First-principles data

| Crystal | Symmetry | System | Method | Remark | Result |
|---|---|---|---|---|---|
| rhombohedral Bi2Te3 | - | Ti_i | r2SCAN+rVV10 | - | distance from the Ti atom to its nearest neighbour, Te (charge +3) 2.83 Å; distance from the Ti atom to its nearest neighbour, Te (charge +2) 2.87 Å |
| Bi atom inserted into amorphous La2O3 | - | q = +5, average of the lowest-energy sites of the cells | DFT (r2SCAN) | a learned potential made the glass; charge or spin leaves the guest in some cells | Bader charge of Bi 2.22 e; net spin moment 0.0 μB |
| adsorbed SiHI2 on the Si-terminated (111) surface of C54-phase TiSi2 at a N(CH3)2 precoverage of 3.7 nm⁻² | - | 1.36 nm² surface supercell | rev-vdW-DF2 | the layer rearranges into a higher form than its reference, and a lower one may exist | net Bader charge on the adsorbate -0.57 e; work function change on adsorption 0.77 eV; highest harmonic wavenumber of the adsorbate 2122 cm-1 |
| MoO2Cl2 adsorbed on GaAs(100)-(2×2), ending in As dimers with one H each | - | coverage 0.78 per nm², intact | r2SCAN+rVV10 | - | net Bader charge on the adsorbate -0.39 e; vacuum level shift on adsorption 0.89 eV |
| loss of one H atom from adsorbed CH3CHCHC to the surface, forming CH2CHCHC* and H*, on Al-terminated Ni2Al3(10-11) | - | - | harmonic transition-state theory on optB88-vdW//rev-vdW-DF2 | the same calculation in rev-vdW-DF2 missed its lab check on barriers | log10 of the forward rate constant in s⁻¹ (200 °C) 2.3; log10 of the forward rate constant in s⁻¹ (300 °C) 3.9; log10 of the forward rate constant in s⁻¹ (400 °C) 5.1; log10 of the backward rate constant in s⁻¹ (300 °C, per site at unit coverages) 0.1 |
| the gas-phase dissociative ionization e⁻ + MgCpCl → MgCp + Cl⁺ + 2 e⁻ | - | - | CCSD(T)//ωB97X-D3(BJ) | not checked against measurements | thermochemical threshold energy at 0 K 17.77 eV |
| reactant complex of the gas-phase oxidative addition Rh(Me-amd)(CO)2 + N2H4 → Rh(Me-amd)(NH2)2(CO)2 | - | singlet; Me-amd: N,N'-dimethylacetamidinate | PBE0-D3(BJ)//ωB97X-D3(BJ) | not checked against measurements | enthalpy at 298 K relative to the separated reactants -24.5 kJ/mol |
| Si vacancy (V_Si) near the SiO2/4H-SiC(1-100) interface | - | 1.9 Å into the 4H-SiC from interface 1, at a site bonded to 4 C, Fermi level at the VBM of 4H-SiC, against Si | DFT (r2SCAN) | one site in one model; not checked against measurements | formation energy (charge -1) 8.40 eV; formation energy (charge -2) 10.44 eV; formation energy (charge -3) 13.11 eV; formation energy (charge -4) 16.38 eV |
| 4H-SiC | - | (Ti_Si + H_i) complex, 4H polytype, charge -1, on the Si site with 4 C at 1.88 to 1.89 Å, atom: Ti with 1 H at 1.74 Å and 4 C at 2.02 to 2.09 Å, part of the defect | r2SCAN ΔSCF | such values missed their lab check, which had only other elements | core-level Ti 2p binding-energy shift (relative to Ti on Si's site at charge 0) -0.52 eV; initial-state part of the Ti 2p shift (relative to Ti on Si's site at charge 0) -0.52 eV; final-state (screening) part of the Ti 2p shift (relative to Ti on Si's site at charge 0) 0.00 eV |
| Cu | No. 225 | substitutional-interstitial Co-B pair (Co on the Cu site), supercell of 108 sites, pair distance 1.83 Å, 4 shared host neighbours, B with 5 neighbouring Cu | RPBE on rescaled r2SCAN geometries | not checked against measurements; the lone B has another site of nearly the same energy; the functionals find different magnetic states | binding energy (positive if they attract) 0.682 eV |
| amorphous-phase GeO2 | - | one N2 molecule, lowest-energy interstitial site of one cell, centre 3.13 Å from the nearest pristine host atom, shortest contact with the host N···O 3.08 Å | r2SCAN+rVV10 | not checked against measurements; a learned potential made the glass | solution energy (from the free gas, negative if bound) -0.28 eV; zero-point correction to the solution energy 0.03 eV |
| Ge(110) surface with each topmost Ge atom bonded to one F atom | - | etch step (*Ge)(*GeF)GeF2 + H2O(g) → (*Ge)GeF2(OH) + *GeHF (H2O breaking the Ge-Ge chain bond; once the site has reacted with 1 F2), 1.36 nm² supercell | HSE06-D3(BJ)//r2SCAN+rVV10 with a ωB97M-V cluster correction | not checked against measurements | adsorption energy before reaction (negative if bound) -0.67 eV; reaction energy (from the separated reactants to the product) -0.53 eV |
| a-In-Zn-O (cation ratio In:Zn = 5:1) | - | O atom (bonded to 3 In and 1 Zn; 3.85 Å from the defect) at interstitial H (charge -1; as H on metal; nearest metals In at 1.8 Å, In at 2.2 Å, In at 2.8 Å, In at 3.0 Å and In at 3.3 Å) | DFT (r2SCAN) | such values missed their lab check; a learned potential made the glass; the structure isn't a minimum in HSE06; usually not the lowest form at this charge | quadrupole coupling C_Q of ¹⁷O 1.68 MHz; field-gradient asymmetry η 0.62 |
| the reaction CH3OH* → CH3* + OH* on Ru(0001) precovered with 2.9 CH2CHCH2 per nm² | - | 1.02 nm² cell | rev-vdW-DF2 | this method missed its lab check on clean surfaces' barriers; the program warned about an electronic state; a lower path, on which other bonds change too, may exist | activation barrier from the adsorbed reactant 1.63 eV; reverse activation barrier from the separately adsorbed products 2.56 eV; energy of the transition state relative to the gas-phase reactant 1.07 eV |
| reaction Hf(HN(CH3)2)(N(CH3)2)2Cp(NH)* → Hf(N(CH3)2)2Cp(NH)* + HN(CH3)2* on Hf/N-terminated HfN(100) | - | - | harmonic transition-state theory on rev-vdW-DF2 | this method missed its lab check on barriers; the barrier may be far too high, as the path may not begin at the reactant's lowest pose; no saddle, as the path falls straight to the products | log10 of the forward rate constant in s⁻¹ (200 °C) 3.1; log10 of the forward rate constant in s⁻¹ (300 °C) 4.6; log10 of the forward rate constant in s⁻¹ (400 °C) 5.7; log10 of the backward rate constant in s⁻¹ (300 °C, per site at unit coverages) -1.4 |
| amorphous indium gallium zinc oxide with an atomic ratio of In:Ga:Zn = 4:2:3 | - | O atom (bonded to 4 In; 3.80 Å from the defect) at an O vacancy with one H 3.5 Å away (charge -1; as H on metal; the missing O was bonded to 3 In and 1 Zn; the metals nearest to the vacant site are In at 1.9 Å, In at 2.2 Å, In at 2.2 Å, In at 2.4 Å and Zn at 2.9 Å) | HSE06 on r2SCAN geometries | such values missed their lab check; a learned potential made the glass; it may ionize in a larger cell; metals trap two of the electrons, and in HSE06 such forms are almost never as stable as charge +1 | quadrupole coupling C_Q of ¹⁷O 1.83 MHz |
| amorphous indium gallium zinc oxide with an atomic ratio of In:Ga:Zn = 2:1:2 | - | In atom (bonded to 5 O at 2.09 to 2.23 Å), defect-free quenched configuration #6 | r2SCAN with semicore states | such values missed their lab check, which had only other elements; a learned potential made the glass | quadrupole coupling C_Q of ¹¹⁵In 99 MHz |
| amorphous indium gallium zinc oxide with an atomic ratio of In:Ga:Zn = 1:3:6 | - | O atom (bonded to 1 Ga and 3 Zn; 3.15 Å from the defect) at interstitial H (charge -1; as a hydroxyl; nearest metals Zn at 2.4 Å, Zn at 2.4 Å, Ga at 2.6 Å, In at 2.7 Å and Ga at 3.0 Å) | DFT (r2SCAN) | not checked against measurements; a learned potential made the glass; metals trap two of the electrons, and in HSE06 such forms are almost never as stable as charge +1; includes a lasting rearrangement of the glass; without the cell's charged background, about 0.2 eV higher per unit of positive charge; with the core hole its sign may differ | initial-state O 1s binding-energy shift (relative to its element's mean in the defect-free film) 0.00 eV; initial-state O 1s binding-energy shift (relative to the same atom without the defect) -0.27 eV |
| the reaction Si2Cl6* → 2 SiCl3* on Si-terminated NiSi2(111) precovered with 5.2 CO per nm² | - | 1.15 nm² cell | harmonic transition-state theory on optB88-vdW//rev-vdW-DF2 | the same calculation in rev-vdW-DF2 missed its lab check on clean surfaces' barriers; only an estimate, as no saddle converged; may be too fast, as any rise to the separated fragments isn't counted | log10 of the forward rate constant in s⁻¹ (200 °C) -0.2; log10 of the forward rate constant in s⁻¹ (300 °C) 1.9; log10 of the forward rate constant in s⁻¹ (400 °C) 3.4; log10 of the reaction probability per collision from the gas (300 °C, if the layer doesn't block it) -8.1 |
| (100) surface of β-ZrF4 with one ZrF4 unit added | - | ligand transfer F* + BCl3 → Cl* + BFCl2, which hands Cl to the added Zr atom (originally bonded to 6 F), surface unit cell of 1.54 nm² | ωB97M-V//r2SCAN+rVV10 | r2SCAN+rVV10 missed its lab check on barriers; a more strongly bound state lies off this path | overall barrier (largest rise from any state to a later one, desorption included) 0.32 eV |
| clean Ir(111) | - | surface Ir atom (bonded to 9 Ir, and to N of the adsorbate; 0.1 Å above the adsorbate-free surface's top heavy atom) beside intact adsorbed tBuNH2, surface coverage 0.98 nm⁻² | r2SCAN+rVV10 | - | shortest bond length Ir-Ir 2.72 Å; longest bond length Ir-Ir 2.75 Å; bond length Ir-N (to the adsorbate) 2.17 Å |
| baddeleyite (ZrO2) | - | (Sc_Zr + V_O) complex, charge 0, spin 1/2, on the O site with 3 Zr at a mean 2.09 Å, about C1 symmetry, nucleus: O with 4 Zr at 2.11 to 2.28 Å, 4.97 Å from the atom with the most spin | hybrid DFT (HSE06) | the sign means little, as η is near 1 | quadrupole coupling eQVzz/h of ¹⁷O -0.69 MHz; field-gradient asymmetry η 0.93 |
| monoclinic Ga2O3 | - | (Fe_Ga + S_O) complex, charge 0, spin 5/2, on the O site with 3 Ga at a mean 1.91 Å and the Ga site with 6 O at a mean 2.00 Å, about C1 symmetry, nucleus: O with 2 Ga at 1.83 to 1.93 Å and 1 Fe at 1.97 Å, 1.97 Å from the atom with the most spin | PBEsol on HSE06 geometries | - | isotropic ¹⁷O hyperfine coupling a -15.5 MHz; axial ¹⁷O hyperfine coupling b (A∥ = a + 2b) -2.28 MHz; quadrupole coupling eQVzz/h of ¹⁷O 4.03 MHz; net spin on the atom (in its Voronoi cell) 0.173 electrons |
| α-cristobalite SiO2(101) slab bearing 4.9 single silanols (≡Si-OH) per square nanometer of surface | - | band of the O-H stretch of OH bonded to Si (one mode per cell) at the reacting site after the step O-SiMe3* + SiCl4 → O-SiCl3* + SiMe3Cl (earlier: SiMe3(NMe2) binds at O-H and loses NMe2 as HNMe2), 1.6 nm² supercell | DFT-PBEsol | such values missed their lab check in r2SCAN+rVV10; the product may have lower forms | harmonic wavenumber 3745 cm-1 |
| fluorinated m-HfO2(-111) slab with 18.3 F atoms per nm² of surface | - | surface Hf atom (bonded to 3 O, 4 F and H; 2.1 Å below the adsorbate-free surface's top heavy atom) beside intact adsorbed SiH2(NHtBu)2, surface coverage 0.76 nm⁻² | r2SCAN on r2SCAN+rVV10 geometries | the surface is metastable, as it has a lower form; a bond of the surface opens; less sure, as electrons probably drifted into a level that the hole pulls down | Bader charge of Hf (with the core hole, counting its charge) 2.73 e |
| bulk CuCl2 | C2/m | etch reaction CuCl2(s) + 2 Hacnac(g) → Cu(acnac)2(g) + 2 HCl(g) (acnac = 4-iminopent-2-en-2-olate) | rev-vdW-DF2//r2SCAN+rVV10 | only r2SCAN+rVV10 has a lab check's verdict | overall reaction energy per atom removed 1.34 eV |
| amorphous InGaZnO4 of low density (5.53 g/cm³) | - | O atom (bonded to 1 In, 1 Ga and 1 Zn; 2.99 Å from the defect) at an O vacancy with one H 2.7 Å away (charge -1; as H on metal; the missing O was bonded to 1 Ga and 2 Zn; the metals nearest to the vacant site are Ga at 1.4 Å, Zn at 1.8 Å, Ga at 2.9 Å, Zn at 3.4 Å and Ga at 3.7 Å) | LAK on r2SCAN geometries | such values missed their lab check; a learned potential made the glass; metals trap two of the electrons, and in HSE06 such forms are almost never as stable as charge +1 | quadrupole coupling C_Q of ¹⁷O 4.26 MHz |
| H* + MoCl4* → HCl* + MoCl3* on Si-terminated Mo5Si3(110) | - | - | optB88-vdW//rev-vdW-DF2 | this method puts whole depositions too far uphill; a bond is so stretched that an adsorbate may be little more than its pieces | reaction energy (each species adsorbed separately) 0.52 eV |
| wurtzite AlN | No. 186 | (Ca_Al + Hf_Al) complex, charge -1, spin 1/2, about C1 symmetry, nucleus: Al with 4 N at 1.81 to 1.90 Å, 3.29 Å from the atom with the most spin | r2SCAN on HSE06 geometries | - | quadrupole coupling eQVzz/h of ²⁷Al -3.89 MHz; net spin on the atom (in its Voronoi cell) 0.008 electrons |
| interstitial O in non-crystalline Ga-Zn oxide of metal ratio Ga:Zn = 1:5 | - | at a site where it rests at charge 0 as a peroxide ion, with O bonded to Ga at 1.93 Å, Zn at 2.03 Å, Zn at 2.18 Å, and O bonded to Zn at 2.07 Å, Ga at 2.25 Å, Fermi level at the conduction band minimum, against ½O2 | hybrid DFT (HSE06) | a learned potential made the glass; not checked against measurements, and a related check on crystals missed; a single hole may be bound too weakly; one site in one model; includes a lasting rearrangement of the glass | formation energy (charge -1) 0.05 eV |
| hexagonal La2O3 | - | Sb_La, spin magnetic moments of 1 and 0 μB in charge states -1 and -2, respectively, metastable in charge state -2 | HSE06 + one-dimensional multiphonon theory | one charge is never the lowest (negative U); such values missed their lab check badly, and real capture can be far faster | direct multiphonon capture cross-section at 300 K (electron capture at charge -1) 4.2e-17 cm²; direct multiphonon capture cross-section at 150 K (electron capture at charge -1) 1.9e-17 cm²; direct multiphonon capture cross-section at 450 K (electron capture at charge -1) 5.5e-17 cm²; direct multiphonon capture coefficient at 300 K (electron capture at charge -1) 4.9e-10 cm³/s; activation energy of the capture cross-section near 300 K (electron capture at charge -1) 0.02 eV |
| gas-phase Hf(N(CH3)2)4 + H2O2 → Hf(N(CH3)2)3(OOH) + HN(CH3)2 | - | - | PBE0-D3(BJ)//ωB97X-D3(BJ) | the same calculation in ωB97M-V missed its lab check on activation energies; part of the path wasn't followed, so the barrier may be higher | activation enthalpy at 298 K (from separated reactants, singlet path) -56.4 kJ/mol |